{"formula": "trigonal lanthanum lutetium oxide", "sg": "P3m1", "case": "+1.5% biaxial strain in the (0001) plane", "xc": "HSE06@PBE", "calculated band gap [eV]": 5.97, "lab value": "unstrained LaLuO3 (perovskite, Pnma): optical gap 5.6 eV"}
{"formula": "Ni4Si3Ge", "sg": "Pm", "case": "+3% uniaxial strain along [100]", "xc": "PBEsol", "remark": "doubtful: the k-mesh, or the interpolation on it, may be too coarse", "density of states within about 0.2 eV of the Fermi level [states/eV per atom]": 0.277}
{"formula": "tetragonal SrGeTi₂O₆", "sg": "P4mm", "xc": "MACE-MPA-0 (machine-learned potential)", "remark": "doubtful: it relaxed to a cell whose proportions differ from the given one's by over 8%; without LO-TO splitting", "highest zone-center phonon frequency [cm-1]": 802}
{"formula": "orthorhombic CoCrMn₂", "sg": "Pmm2", "xc": "LDA", "calculated band gap [eV]": 0.00}